Mg3Pd4Si [I4/mmm, no. 139] / r2SCAN+rVV10 / density ρ 7.34 g/cm^3 / formation energy ΔEcp relative to the most competing phases 18 meV atom⁻¹ / cohesive energy 4.18 eV atom⁻¹ / density of states at the Fermi energy 0.39 per eV per atom